crystal  space group  case  functional  remark  lowest E_f (antisite pair) [eV]
Hf2Ni  C2/m, No. 12  -  DFT-r2SCAN  -  1.55
Ho3Cu3Sb4  I-43d  -  DFT-r2SCAN  another defect is cheaper  5.00
Hg2CdTe2Se  P3m1, No. 156  elements: metals  DFT-r2SCAN  -  0.13
CaAg6Ga2  P4/mmm, No. 123  -  DFT-r2SCAN  -  0.29
ZnBeTe2  I-42d  elements: metals  DFT-r2SCAN  -  0.13
orthorhombic calcium hafnate  -  elements: metals  DFT-r2SCAN  -  2.39
FeCo3Ge  R-3m, No. 166  elements: metals  DFT-r2SCAN  -  -0.01
MnRhAl2  I4/mmm  elements: metals  DFT-r2SCAN  -  0.00